Compound & Theory & Electric dipole moment [D] & Energy of the highest occupied molecular orbital [eV] & Computed HOMO/LUMO gap, ΔE$_{H}$-L [eV] & E$_{ZPE}$ [kJ mol⁻¹] & Standard absolute molar entropy, 298 K [J/(mol K)] & ω of the strongest IR band (harmonic) [cm-1] \\
\hline
gaseous Ga(NMe2)(OH)2 & PBE0-D3(BJ) & 1.92 & -6.44 & 5.58 & 286.6 & 395 & 2981 \\